First-principles data

At the r²SCAN level, the Cs2Sc5Th3As4Te6 (0001) surface (R-3m, rhombohedral) shows an E_surf of 0.37 J/m^2.
At the r²SCAN level, the LAMOX (001) surface (P1, triclinic) shows an E_surf of 0.52 J/m^2.
According to r²SCAN, the (001) surface of BaPbS4 (C2) has an E_surf of 0.35 J/m^2.
According to r²SCAN, the (10-10) surface of TiNb10VB24 (P-6m2) has an E_surf of 2.73 J/m^2.
According to r²SCAN, the SrBi2O6 (10-11) surface (P-31m, trigonal) has an E_surf of 0.78 J/m^2.
According to r²SCAN+rVV10, the (001) surface of Ag2Al2Te3Se (C2) has an E_surf of 0.47 J/m^2.
According to r²SCAN+rVV10, the Cs2GeCl4 (40-1) surface (C2/m, monoclinic) has an E_surf of 0.21 J/m^2.
According to r²SCAN, the Zr2WOs3 (21-31) surface (R-3m, rhombohedral) has an E_surf of 2.84 J/m^2.
According to r²SCAN, the (01-11) surface of CaMgAlPN4 (P31) has an E_surf of 2.11 J/m^2.
According to r²SCAN, the MgPdSn (110) surface (F-43m, cubic) has an E_surf of 0.98 J/m^2.
According to r²SCAN, the NiPd4Cu (01-12) surface (P-3m1, trigonal) has an E_surf of 1.57 J/m^2.
According to r²SCAN, the MgSc6Hf(AsO4)8 (310) surface (I-42m, tetragonal) has an E_surf of 0.94 J/m^2.